{"compound": "Ge15 Si1", "space_group": "P3m1", "system": "(0001)-plane biaxial strain: -1%", "method": "DFT (PBEsol)", "strain normal to the (0001) plane [%]": 0.347}
{"compound": "Ag1 Au2 Sn1", "space_group": "P-6m2", "system": "(0001)-plane biaxial strain: +0.8%", "method": "DFT (r2SCAN)", "strain normal to the (0001) plane [%]": -0.860}
{"compound": "NbMoS3Se", "space_group": "P3m1", "system": "+3.6% biaxial strain in the (0001) plane", "method": "PBE+D3(BJ)", "strain normal to the (0001) plane [%]": -1.075}
{"compound": "Sn3GeTe3Se", "space_group": "R3m", "system": "-3% biaxial strain in the (0001) plane", "method": "DFT (PBEsol)", "strain normal to the (0001) plane [%]": 4.399}